VH<sub>2</sub> (110) on an YPtSb (110) substrate | r²SCAN+rVV10 | smallest cross-interface atomic separation: 2.11 Å | interfacial dipole: 0.160 eV
Au (100) on a Ba<sub>2</sub>PdF<sub>6</sub> (111) substrate, coincidence cell 2 | r²SCAN+rVV10 | smallest cross-interface atomic separation: 2.27 Å | interfacial dipole: 1.14 eV
BaNb<sub>7</sub>O<sub>9</sub> (001) on a 6H SiC (10-10) substrate | r²SCAN+rVV10 | smallest cross-interface atomic separation: 1.68 Å | interfacial dipole: -1.70 eV
LaRh (001) on a SrO (100) substrate, coincidence cell 2 | r²SCAN+rVV10 | smallest cross-interface atomic separation: 2.27 Å | interfacial dipole: 2.08 eV
P-3m1 Ti2O(01-11) on P41212 MgAs4(103) | r²SCAN+rVV10 | smallest cross-interface atomic separation: 2.42 Å | interfacial dipole: -0.826 eV
Ta (111) on a SrMg<sub>2</sub>Bi<sub>2</sub> (0001) substrate | r²SCAN+rVV10 | smallest cross-interface atomic separation: 2.82 Å | interfacial dipole: 1.04 eV
Pbcn Mo2C(010) on Pnnm InS(010) | r²SCAN+rVV10 | smallest cross-interface atomic separation: 2.25 Å
Hf<sub>2</sub>Ge (112) on a TcP<sub>3</sub> (100) substrate | r²SCAN+rVV10 | smallest cross-interface atomic separation: 2.46 Å | interfacial dipole: -1.64 eV
F-43m GaP(110) on Fd-3m ZnAl2O4(100), fit 2 | r²SCAN+rVV10 | smallest cross-interface atomic separation: 1.85 Å
NbSe<sub>2</sub> (0001) on a Bi<sub>4</sub>Si<sub>3</sub>O<sub>12</sub> (110) substrate | r²SCAN+rVV10 | smallest cross-interface atomic separation: 1.83 Å | interfacial dipole: 0.865 eV
HoTe (100) on a KCl (100) substrate, coincidence cell 2 | r²SCAN+rVV10 | smallest cross-interface atomic separation: 2.80 Å | interfacial dipole: 1.03 eV
I41/amd Sn(110) on Fm-3m BaF2(111), fit 3 | r²SCAN+rVV10 | smallest cross-interface atomic separation: 2.46 Å | interfacial dipole: 0.715 eV
V<sub>3</sub>B<sub>2</sub> (110) on a Nd<sub>2</sub>O<sub>2</sub>Se (01-11) substrate | r²SCAN+rVV10 | smallest cross-interface atomic separation: 2.04 Å | interfacial dipole: 2.07 eV
P63/mmc V2AlC(0001) on F-43m BN(110) | r²SCAN+rVV10 | smallest cross-interface atomic separation: 1.98 Å | interfacial dipole: -0.485 eV
Pd<sub>2</sub>B (110) on a BaH<sub>2</sub> (001) substrate | r²SCAN+rVV10 | smallest cross-interface atomic separation: 1.76 Å | interfacial dipole: 2.51 eV
Fm-3m Ag(100) on Cmce Ba5Sb4(100) | r²SCAN+rVV10 | smallest cross-interface atomic separation: 2.89 Å | interfacial dipole: 0.294 eV
YH<sub>2</sub> (110) on a cubic ZnS (110) substrate | r²SCAN+rVV10 | smallest cross-interface atomic separation: 2.71 Å | interfacial dipole: -2.55 eV
BiNbO<sub>4</sub> (110) on a cubic C (111) substrate | r²SCAN+rVV10 | smallest cross-interface atomic separation: 1.39 Å
Mg (0001) on a BaCu<sub>2</sub>Se<sub>2</sub> (101) substrate | r²SCAN+rVV10 | smallest cross-interface atomic separation: 2.60 Å | interfacial dipole: -0.0220 eV
Al (111) on a hexagonal CdSe (11-20) substrate | r²SCAN+rVV10 | smallest cross-interface atomic separation: 2.51 Å | interfacial dipole: -0.442 eV
Pm-3m Cu3Au(100) on Pnma BeAl2O4(101), fit 2 | r²SCAN+rVV10 | smallest cross-interface atomic separation: 1.92 Å | interfacial dipole: 0.586 eV
Co<sub>2</sub>MnSi (110) on an orthorhombic CaSnO<sub>3</sub> (001) substrate, coincidence cell 2 | r²SCAN+rVV10 | smallest cross-interface atomic separation: 1.70 Å | interfacial dipole: 0.738 eV
ZrSi (001) on a Ge<sub>2</sub>As<sub>2</sub>Te<sub>5</sub> (0001) substrate | r²SCAN+rVV10 | smallest cross-interface atomic separation: 2.55 Å | interfacial dipole: -0.627 eV
Mn<sub>2</sub>Au (001) on a Bi<sub>2</sub>MgO<sub>6</sub> (100) substrate | r²SCAN+rVV10 | smallest cross-interface atomic separation: 1.88 Å | interfacial dipole: -2.87 eV